Computed values

When Cs$_{3}$PtO$_{4}$ (I4/mmm) is calculated with r²SCAN, the Néel temperature T$_{N}$ is 37 K, the magnetic transition temperature from mean-field theory (MFT) is 48 K, the T$_{CW}$ is -51 K, the bandwidth of the spin-wave dispersion is 8.4 meV and the maximum magnon velocity v$_{max}$ is 4.9 km s⁻¹.